Task: estimate the HISS result for Si on Sn's site in rutile SnO2 (P42/mnm) (net spin 1 μB at charge +1 and 0 μB at charge 0) (remark: such values missed their lab check).
Answer: vertical photoluminescence energy for electron capture at charge +1 1.36 eV and vertical photoionisation energy for hole release from charge state +1 2.69 eV

Task: estimate the r2SCAN result for a Mg–vacancy defect pair (Mg_Ga–V_Ga) in β-Ga2O3 (at Ga sites with 4 O neighbors (average 1.84 Å) and 4 O neighbors (average 1.84 Å), spin moment 2 μB in the +2 charge state and 1 μB in the +1 charge state) (remark: the same atoms are lower as another defect; one charge would lose its carrier to a band; such energies were too low in their lab check).
Answer: vertical photoluminescence energy for electron capture at charge +2 2.06 eV